First-principles data

Calculations on NaAgC2 [P4/mmm] with r2SCAN yield a dE_g/dP of -166 meV/GPa, a calculated V(dE_g/dV) of 4.56 eV, a calculated slope of the minimum direct gap vs. ln(V/V_0) of 2.40 eV and a bulk modulus of 27.5 GPa.
Calculations on monoclinic C16H6CoN10 [P21/c, #14] with r2SCAN+rVV10 yield a dE_g/dP of 13.9 meV/GPa, a calculated V(dE_g/dV) of -0.17 eV, a calculated slope of the minimum direct gap vs. ln(V/V_0) of -0.27 eV, a logarithmic volume derivative of the magnetic moment of 0.00 and a bulk modulus of 12.0 GPa.
Calculations on CaCoTeO6 [C2] with r2SCAN+U yield a dE_g/dP of -12.4 meV/GPa, a calculated V(dE_g/dV) of 1.34 eV, a calculated slope of the minimum direct gap vs. ln(V/V_0) of 1.18 eV, a logarithmic volume derivative of the magnetic moment of 0.64 and a bulk modulus of 108 GPa.
Calculations on orthorhombic NdMnO3 [Pnma, #62] with r2SCAN+U (remark: 4f levels left out; 4f moments left out) yield a dE_g/dP of -56.7 meV/GPa, a calculated V(dE_g/dV) of 8.36 eV, a calculated slope of the minimum direct gap vs. ln(V/V_0) of 7.96 eV, a logarithmic volume derivative of the magnetic moment of 0.15 and a bulk modulus of 147 GPa.
With r2SCAN+U, we obtain for orthorhombic Co2(SeO3)F2 [Pnma, #62] a dE_g/dP of -15.6 meV/GPa, a calculated V(dE_g/dV) of 1.25 eV, a calculated slope of the minimum direct gap vs. ln(V/V_0) of 1.32 eV, a logarithmic volume derivative of the magnetic moment of 0.04 and a bulk modulus of 80.2 GPa.
With r2SCAN+rVV10, we obtain for monoclinic C24H16N2 [Cm, #8] a dE_g/dP of -95.5 meV/GPa, a calculated V(dE_g/dV) of 1.21 eV, a calculated slope of the minimum direct gap vs. ln(V/V_0) of 0.32 eV and a bulk modulus of 12.7 GPa.
Calculations on tetragonal ordered PbZr0.5Ti0.5O3 [P4mm, #99] with r2SCAN yield a dE_g/dP of -10.4 meV/GPa, a calculated V(dE_g/dV) of 0.95 eV, a calculated slope of the minimum direct gap vs. ln(V/V_0) of 6.38 eV and a bulk modulus of 90.7 GPa. Experimentally, PbZr0.5Ti0.5O3 (alloy) has a bulk modulus of 76 GPa (ceramic, sample possibly porous).
Calculations on monoclinic KH4C2PO6 [P21, #4] with r2SCAN yield a dE_g/dP of 84.1 meV/GPa, a calculated V(dE_g/dV) of -1.44 eV, a calculated slope of the minimum direct gap vs. ln(V/V_0) of -1.29 eV and a bulk modulus of 17.1 GPa.
Calculations on hexagonal Ca3Mn(SO4)2(OH)6·3H2O [P63/mmc, #194] with r2SCAN+U yield a dE_g/dP of 67.3 meV/GPa, a calculated V(dE_g/dV) of -3.73 eV, a calculated slope of the minimum direct gap vs. ln(V/V_0) of -3.79 eV, a logarithmic volume derivative of the magnetic moment of 0.13 and a bulk modulus of 55.4 GPa.
Calculations on monoclinic AgBi2Se3Cl [P21/m, #11] with r2SCAN+rVV10 yield a dE_g/dP of -21.9 meV/GPa, a calculated V(dE_g/dV) of 1.09 eV, a calculated slope of the minimum direct gap vs. ln(V/V_0) of -0.37 eV and a bulk modulus of 49.5 GPa.
Calculations on orthorhombic Na2BO2(OH) [Pnma, #62] with r2SCAN yield a dE_g/dP of 99.5 meV/GPa, a calculated V(dE_g/dV) of -5.01 eV, a calculated slope of the minimum direct gap vs. ln(V/V_0) of -5.01 eV and a bulk modulus of 50.4 GPa.
Calculations on Cu4Ge3SiO12 [Pmm2] with r2SCAN+rVV10 yield a dE_g/dP of -29.1 meV/GPa, a calculated V(dE_g/dV) of 1.37 eV, a logarithmic volume derivative of the magnetic moment of -0.01 and a bulk modulus of 47.1 GPa.
Calculations on rhombohedral Ag2Mn(BO3)2 [R-3, #148] with r2SCAN+U yield a dE_g/dP of 7.3 meV/GPa, a calculated V(dE_g/dV) of -0.92 eV, a calculated slope of the minimum direct gap vs. ln(V/V_0) of -0.72 eV, a logarithmic volume derivative of the magnetic moment of 0.49 and a bulk modulus of 127 GPa.
Calculations on rhombohedral Ba2AlNbS6 [R-3m, #166] with r2SCAN yield a dE_g/dP of -27.0 meV/GPa, a calculated V(dE_g/dV) of 1.65 eV, a calculated slope of the minimum direct gap vs. ln(V/V_0) of 1.65 eV and a bulk modulus of 61.1 GPa.
Calculations on VPO4·2H2O [P21/c] with r2SCAN+U yield a dE_g/dP of 14.7 meV/GPa, a calculated V(dE_g/dV) of -1.02 eV, a calculated slope of the minimum direct gap vs. ln(V/V_0) of -0.78 eV, a logarithmic volume derivative of the magnetic moment of 0.05 and a bulk modulus of 69.3 GPa.
With r2SCAN+U, we obtain for ZnNiF4 [Cmmm] a dE_g/dP of 10.3 meV/GPa, a calculated V(dE_g/dV) of -1.23 eV, a calculated slope of the minimum direct gap vs. ln(V/V_0) of -1.23 eV, a logarithmic volume derivative of the magnetic moment of 0.01 and a bulk modulus of 120 GPa.